DFT results

crystal; space group; system; functional; N(E) within ~0.4 eV of EF [states/eV per atom]
ZrTaSi2Te2; Imma; -; HSEsol; 0.256
Sr4Ir4CdInSi2; I4mm; -; r²SCAN+SOC; 0.385
In7N3Sb4; R3; at 6 GPa; LDA; 0.183
Ba4Ge3O10; I4/mmm; on the lattice of Ba4Sn3O10; PBEsol; 0.286